(101) Ti4Ru5Al surface (space group P4/mmm), film thickness 6.0 Å | HSE06 hybrid DFT | mean density of states in a window of roughly ±0.2 eV centred on EF 0.315 states/eV per atom